Simulation summary

| formula | case | functional | remark | C_Q (e²qQ/h) of ⁶⁷Zn [MHz] | η (EFG) |
|---|---|---|---|---|---|
| amorphous InGaZnO4 of low density (5.24 g/cm³) | Zn atom (bonded to 4 O; to 5 O without the defect; 2.91 Å from the defect) at an O vacancy holding two H (charge +2; as one H on metal and a hydroxyl; the missing O was bonded to 2 In and 2 Zn; nearest metals In at 2.0 Å, In at 2.2 Å, Zn at 2.2 Å, Zn at 2.3 Å and Ga at 3.4 Å) | DFT-r2SCAN | such values missed their lab check; a learned potential made the glass | -24.4 | 0.43 |